Computed values

rev-vdW-DF2 gives Mo(N(CH3)2)4 adsorbed on Mo(110) pre-covered by 14.3 Zn atoms nm⁻² (supercell area of 1.75 nm²) a longest Mo–N bond in the adsorbed species of 1.95 Å and an intramolecular C–N bond length of the adsorbed species of 1.46 Å.